Calculated properties

When P incorporated on the O sublattice (PO) in α-quartz SiO2 (charge 0, spin 1/2, about C1 symmetry, nucleus: O with 2 Si at 1.61 Å, 2.97 Å from the atom with the most spin) is calculated with PBEsol on HSE06 geometries, the isotropic ¹⁷O hyperfine constant A_iso is -10.2 MHz, the oxygen-17 anisotropic hyperfine constant b, defined by A∥ = a + 2b is -2.52 MHz, the nuclear quadrupole coupling constant of ¹⁷O is -5.27 MHz and the N↑ − N↓ in the atom's Voronoi cell is 0.022 electrons.
When Ti at an interstitial site (Ti_i) in monoclinic HfO2 (space group No. 14) (charge +3, spin 1/2, about C1 symmetry, nucleus: O with 1 Ti at 1.95 Å and 3 Hf at 2.13 to 2.23 Å, 1.95 Å from the atom with the most spin) is calculated with DD-PBE0 on HSE06 geometries, the isotropic ¹⁷O hyperfine constant A_iso is -2.04 MHz, the oxygen-17 anisotropic hyperfine constant b, defined by A∥ = a + 2b is -6.90 MHz, the nuclear quadrupole coupling constant of ¹⁷O is -0.76 MHz and the N↑ − N↓ in the atom's Voronoi cell is 0.045 electrons.